Simulation summary

Task: estimate the r²SCAN-D4/SMD//B3LYP-D4 result for aqueous Sn–N bond cleavage by H2O2 (O–O bond intact) in the Sn(OH)3-NHSn(OH)3 cluster model of an oxidized tin nitride surface (3 further explicit waters, etchant at 1 mol/L, a path on which the metal first binds the new group) (remark: this method missed its lab check; the metal has fewer neighbors than in many solids, so may react far more easily than its film; the metal may hold too few waters; ωB97M-V's barriers on metals are below measured ones; forms with a further bridge, which can be much lower, were left out).
Answer: Gibbs energy of activation at 25 °C taken as the largest increase from the reactants or any preceding minimum 58.6 kJ/mol and common logarithm of the transition-state theory (TST) rate per bond per second in 1 molar etchant at 25 °C 2.5

Task: estimate the r²SCAN-D4//rev-vdW-DF2 result for the sublimation 1/2 Ga2(C7H16NO)2(tBu)4(s) → GaC15H34NO(g) (C7H16NO has SMILES CC(C)(C)NCCC[O-]) (molecular crystal, space group C2/c, 4 formula units per primitive cell, an ordered model of a disordered crystal) (remark: the same calculation in rev-vdW-DF2 missed its lab check on differences between like compounds).
Answer: static-lattice sublimation energy 114.6 kJ/mol and sublimation enthalpy at 298 K from the static energy with a −2RT correction 109.7 kJ/mol

Task: estimate the PW6B95-D3(BJ)//ωB97X-D3(BJ) result for the gas-phase protolysis NiCl2 + H2O2 → Ni(OOH)Cl + HCl (remark: the same calculation in ωB97M-V missed its lab check on transition metals' reaction enthalpies).
Answer: enthalpy change from reactants to products at 298 K 40.5 kJ/mol

Q: What does PBEsol on rescaled r²SCAN geometries give for the substitutional Mn-Ru pair (both on Cu sites) in Cu in Fm-3m (108-site supercell) (remark: not checked against measurements; only an order of magnitude, with no vibrational entropy)?
A: The base-10 logarithm of the mass-action constant for pair formation at 100 °C (dilute solution, concentrations per host atom) is 4.9 and the base-10 logarithm of the mass-action constant for pair formation at 400 °C (dilute solution, concentrations per host atom) is 3.2.

Q: What does rev-vdW-DF2 give for the transfer of one chlorine atom from SiHCl3* to the surface, leaving SiHCl2*, on Ni/Si-terminated NiSi(111) at an initial coverage of 7.8 Ni* per nm² (1.16 nm² cell) (remark: this method missed its lab check on clean surfaces' barriers; an adsorbed state may be short-lived; it may split as it lands; only an estimate, as no saddle converged)?
A: The intrinsic activation energy of the surface step, from the adsorbed reactant is 0.16 eV.

Task: estimate the r²SCAN+rVV10 result for a Pca2_1 Hf0.5Zr0.5O2 (001) slab in vacuum (6 cation layers) (polar axis c, Hf and Zr in alternate planes, 1×2 cell, with 2 × (OH⁻ added on the positive face and H⁺ added on the negative face), doped with 1 Zn for Hf and 1 O vacancy per 53 Å² cell, dopants in the middle layers) (remark: not checked against measurements; the doped film is only metastable).
Answer: mean effective co-ordination number of zinc 4.9, average length of the bonds formed by zinc 2.041 Å, average q_Bader(Zn) 1.38 e, separation of the closest Zn–V_O pair 3.23 Å and avg. bond-vector change (far from dopants) 0.10 Å

Q: What does r²SCAN+rVV10 give for one Kr atom in Y2Si2O7 (amorphous) (at one cell's lowest site, centred 2.5 Å from the nearest atom of the undisturbed glass, closest contact Kr to O 2.76 Å) (remark: not checked against measurements; a learned potential made the glass)?
A: The energy of solution from the gas phase (negative if energetically favourable) is 0.74 eV and the vibrational zero-point contribution to the solution energy E_sol is 0.02 eV.

Q: What does r2SCAN give for an In atom (bonded to 5 O; 3.38 Å from the defect) at interstitial H (charge -1; as H on metal; nearest metals Zn at 1.7 Å, In at 1.9 Å, In at 2.7 Å, In at 3.3 Å and Ga at 3.3 Å) in amorphous In-Ga-Zn-O (In:Ga:Zn = 5:1:3) (remark: not checked against measurements; a learned potential made the glass; usually not the lowest form at this charge; without the cell's charged background, about 0.2 eV higher per unit of positive charge; with the core hole its sign may differ)?
A: The initial-state In 1s binding energy relative to the average for indium in the defect-free film is -0.08 eV and the change in the atom's initial-state In 1s binding energy on introducing the defect is -0.10 eV.

Task: estimate the rev-vdW-DF2 result for adsorbed H2 on Al-terminated Al3Ta(110) carrying 8.6 pre-adsorbed Cl per nm² (1.4 nm² cell) (remark: the surface itself rearranges; the layer has a lower arrangement that the search missed; may include a further rebuilding of the surface).
Answer: Bader net charge Q_ads 0.00 e, work function shift upon adsorption 0.00 eV and highest harmonic vibrational frequency of the adsorbate 4281 cm-1

Task: estimate the RPBE on r²SCAN geometries result for Fe on Ti's site in Ti in P63/mmc (remark: not checked against measurements).
Answer: E_sol(Fe) vs. bulk Fe 0.43 eV

Q: What does transition-state theory on rev-vdW-DF2 with r²SCAN+rVV10's prefactor give for Na/H/Si(100)-(2×1) (single Na adatom, one H per dimer atom) (remark: the same calculation in r2SCAN+rVV10 missed its lab check on barriers)?
A: The single-path hopping rate in the second most favorable direction at 25 °C is 820000 s⁻¹, the single-path hopping rate in the second most favorable direction at 100 °C is 1.2e+07 s⁻¹, the single-path hopping rate in the second most favorable direction at 250 °C is 2.6e+08 s⁻¹ and the single-path hopping rate in the second most favorable direction at 400 °C is 1.4e+09 s⁻¹.

Q: What does rev-vdW-DF2//r²SCAN+rVV10 give for Si(OEt)4 adsorbed on bare monoclinic HfO2(001) (coverage 0.95 per nm², reacted: split into SiC6H15O3 (on Hf and O) and C2H5O (on Hf), 1 Si-O bond opened) (remark: not checked against measurements; the surface is metastable, as it has a lower form; other products may be lower)?
A: The reaction energy for chemisorption from the gas, with reaction at the surface (negative = exothermic) is -3.69 eV.